{"formula": "monoclinic HfO2", "sg": "P21/c", "case": "C on O's site next to interstitial F, charge 0, spin 1/2, on the O site with 3 Hf at a mean 2.08 Å, about C1 symmetry, nucleus: Hf with 7 O at 2.04 to 2.22 Å, 3.29 Å from the atom with the most spin", "xc": "HSE06", "remark": "a lower, rearranged state exists; the isotropic part lacks core polarization", "isotropic ¹⁷⁷Hf hyperfine coupling a [MHz]": 31.9, "axial ¹⁷⁷Hf hyperfine coupling b (A∥ = a + 2b) [MHz]": 1.89}